RhPdAuBi in F-43m / DFT-r2SCAN / number of electrons in occupied 4d states per Rh atom: 8.5 / EF-referenced center of mass of the occupied Rh 4d partial DOS: -1.86 eV / number of electrons in occupied 4d states per Pd atom: 9.4 / EF-referenced center of mass of the occupied Pd 4d partial DOS: -2.86 eV / number of electrons in occupied 5d states per Au atom: 9.7 / EF-referenced center of mass of the occupied Au 5d partial DOS: -4.35 eV